With ωB97M-V//ωB97X-D3(BJ), we obtain for gaseous MnCp(CO)2(PF3) (name: dicarbonyl(cyclopentadienyl)(trifluorophosphine)manganese) a Mn 3d character of the added electron's orbital in the geometry-optimised anion of 59 %, a C 2p character of the added electron's orbital in the geometry-optimised anion of 19 %, a P 3s character of the added electron's orbital in the geometry-optimised anion of 8 % and an rms radius of the added electron's orbital at the anion equilibrium geometry of 1.7 Å.